Simulation summary

According to rev-vdW-DF2//r²SCAN+rVV10, bis(ethylcyclopentadienyl)ruthenium adsorbed on a full inhibitor layer of pivalic acid (bound by tBuCOOH + OH* → C5H9O2* + H2O; 2.8 per nm²), less one molecule per cell, on OH-terminated amorphous SiO2 (4.1 OH nm⁻²) (A = 1.45 nm² per cell) (remark: not checked against measurements; one patch of a glass that a learned potential made; the slab has a lower form) has a molecular adsorption energy (negative if bound) of -0.90 eV.